Compound & System & Method & Remark & Result \\
\hline
substitutional tungsten (W_Hf) near the interface in an amorphous HfO2-on-SiO2 stack, both layers amorphous & at a depth of 0.3 Å in amorphous HfO2 from interface 2, 7-fold coordinated by O & HISS & one site in one model; a metastable level in HSE06; includes a wider rearrangement of the stack; not converged with the cell's size; the same calculation in HSE06 missed its lab check & (0/-2) charge transition level above the VBM of amorphous HfO2 4.81 eV \\
O interstitial near the amorphous HfO2/amorphous Al2O3 interface & host a-Al2O3, depth from interface 1: 1.5 Å, bonded neighbors: 2 O at q = +2, 2 Al and 1 Hf at q = -2 & TASK & one site in one model; one charge is only metastable; the glass itself may hold the carrier; the same calculation in HSE06 missed its lab check & (+2/0) charge transition level above the VBM of amorphous HfO2 -0.85 eV; (+1/0) charge transition level above the VBM of amorphous HfO2 -0.69 eV \\